DFT results

According to harmonic transition-state theory on RPBE//rev-vdW-DF2, the reaction RhCl3* + Si* → RhCl2* + SiCl* on Rh(111) precovered with 9.9 Si per nm² (1.01 nm² cell) (remark: a bond is so stretched that an adsorbate may be little more than its pieces; it may split as it lands; may be too fast, as any rise to the separated fragments isn't counted) has a log10 of the site-normalized forward rate constant in s⁻¹ at unit coverages, 200 °C of 7.0, a log10 of the site-normalized forward rate constant in s⁻¹ at unit coverages, 300 °C of 7.9 and a log10 of the site-normalized forward rate constant in s⁻¹ at unit coverages, 400 °C of 8.5.

According to r²SCAN+rVV10, the reaction Si-O + HCl → Si-Cl + H-O of one molecule with one Si-O bond in La2Si2O7 in non-crystalline form (at one 1.61 Å bond of the attacked SiO4 unit, selected for low transition-state energy, the leaving O bound to 1 Si and 2 La at 99° and 109° from the bond) (remark: this method missed its lab check on reaction energies; a learned potential made the glass; other bonds change too; the search is unsure in glasses with a metal; the molecule falls apart with no barrier; the attacked bond doesn't fully break; includes a lasting rearrangement of the glass) has a G(products) − G(reactants) at 25 °C with each gas at 1 bar of 0.66 eV, a G(products) − G(reactants) at 400 °C with each gas at 1 bar of 1.26 eV and a G(products) − G(reactants) at 900 °C with each gas at 1 bar of 2.04 eV.

According to r2SCAN, Au in the Mo Σ17 (530)[001] symmetric tilt GB (bcc) (solute swapped for a Mo atom 3.0 Å from the plane of the boundary, one per 0.87 nm² of boundary area) (remark: this method missed its lab check) has a segregation energy relative to a substitutional site in bulk Mo (negative = favorable segregation) of -0.89 eV.

At the ωB97M-V/C-PCM//B3LYP-D4 level, HCl attack on a Sn(OH)2F-OSn(OH)3 cluster representing SnO2 with Sn–O bond rupture in aqueous medium (3 additional explicit water molecules, 1 M preassociated etchant, incoming ligand binds to the metal first) (remark: this method missed its lab check; the metal has fewer neighbors than in many solids, so may react far more easily than its film; the metal may hold too few waters; ωB97M-V's barriers on metals are below measured ones; forms with a further bridge, which can be much lower, were left out) shows a Gibbs energy of activation at 25 °C taken as the largest increase from the reactants or any preceding minimum of 51.3 kJ mol⁻¹ and a log10 of the pseudo-first-order Eyring rate constant per bond in s⁻¹ at 25 °C and 1 mol/L preassociated etchant of 3.8.

At the r²SCAN on r²SCAN+rVV10 geometries level, a surface O atom (bonded to H and 3 Y; 0.7 Å below the adsorbate-free surface's top heavy atom) beside reacted acetylacetone (enol) (split into C5H7O2 (on Y) and H (on O)) on hydroxylated bixbyite Y2O3(111), with 3.1 bridging OH per nm² (coverage 0.52 per nm²) (remark: other products may be lower) shows a net Bader charge of the oxygen atom in the ground state of -1.41 e and a net Bader charge of the core-ionized oxygen atom, core-hole charge included of -0.90 e.

According to r2SCAN, an extra F atom in amorphous Ti47N33O20 (mean over cells, most stable site half filled in equilibrium with ideal F2 gas) (remark: not checked against measurements; a site's energy may be too low, if the glass itself settled; a most stable site has a host atom moved to another place, and a lower one may have been missed; the glass itself settled at a site, which makes this unsure; a cell of the glass isn't fully settled; a learned potential made the glass) has a log10 gas pressure (bar, 25 °C) of -160.8, a log10 gas pressure (bar, 100 °C) of -126.8 and a log10 gas pressure (bar, 400 °C) of -66.6.

According to LAK on r²SCAN geometries, a Zn atom (bonded to 3 O; to 4 O without the defect; 3.60 Å from the defect) at interstitial H (charge -1; as a hydroxyl; nearest metals Zn at 2.3 Å, In at 2.5 Å, Ga at 2.8 Å, In at 3.0 Å and Zn at 3.2 Å) in amorphous indium gallium zinc oxide with an atomic ratio of In:Ga:Zn = 5:1:6 (remark: such values missed their lab check; a learned potential made the glass; it may ionize in a larger cell; metals trap two of the electrons, and in HSE06 such forms are almost never as stable as charge +1; includes a lasting rearrangement of the glass) has a ⁶⁷Zn C_Q of 56.0 MHz.

At the r2SCAN level, an O atom (bonded to 1 In, 1 Ga and 2 Zn; 3.74 Å from the defect) at an O vacancy (charge +2; the missing O was bonded to 1 Ga and 3 Zn; nearest metals Zn at 1.7 Å, Zn at 2.4 Å, Ga at 2.4 Å, Zn at 3.0 Å and Ga at 3.3 Å) in amorphous indium gallium zinc oxide with an atomic ratio of In:Ga:Zn = 1:1:2 (remark: not checked against measurements; a learned potential made the glass; includes a lasting rearrangement of the glass; without the cell's charged background, about 0.2 eV higher per unit of positive charge; with the core hole its sign may differ) shows an initial-state O 1s binding energy relative to the average for oxygen in the defect-free film of 0.29 eV and an initial-state ΔBE(O 1s) vs. the same atom without the defect of 0.21 eV.

At the r²SCAN ΔSCF on r²SCAN+rVV10 geometries level, a Y atom (in C12H14O3Y; bonded to 9 C, and to 2 O of the surface) of the adsorbed product of the step O-Y(MeCp)2* + O3 → O-Y(MeCp)(MeCpO3)* (earlier: Y(MeCp)3 binds at O-H and loses MeCp as MeCpH) on α-cristobalite SiO2(101) with 4.9 single silanols per nm² (coverage 0.61 per nm²) (remark: its lab check passed, but had no case like this; its calibration, in a metal, may not carry over; the product may have lower forms; less sure for a transition metal in a compound) shows an Y 3d5/2 binding energy (referenced to the vacuum level of the adsorbate-free surface, calibrated to one measured line) of 162.30 eV.

At the RPBE//rev-vdW-DF2 level, the reaction CoCp2* → Co(cyclo[CCHCHCHCH])(Cp)* + H* on Co/Si-terminated CoSi(100) precovered with 14.1 Si per nm² (1.56 nm² cell) shows a transition-state energy relative to the adsorbed reactant of 0.98 eV, a transition-state energy relative to the gas-phase reactant of 0.59 eV and an ETS(covered) − ETS(clean), both relative to the gas phase of 0.48 eV.

At the LDA level, wurtzite-structure ZnO with 4.17% cation-site occupancy by aluminum and 2.08% charge-compensating metal-site vacancies (0 GPa, one Zn45Al2O48 quasirandom supercell, spatially uniform +P to −P switching through P6_3/mmc) (remark: the same calculation in r2SCAN+rVV10 missed its lab check; real films switch at far lower fields) shows a forward-switching intrinsic Ec, from the steepest gradient of the energy–polarization path of 17.3 MV/cm and an intrinsic coercive field from the maximum slope of the switching path, backward of 19.0 MV/cm.

According to PBE0-D3(BJ)//ωB97X-D3(BJ), the gas-phase dissociative electron attachment e⁻ + Ge(hmds)2 → Ge(hmds) + hmds⁻ (hmds: bis(trimethylsilyl)amido) (remark: not checked against measurements) has a 0 K thermochemical threshold energy of 1.04 eV.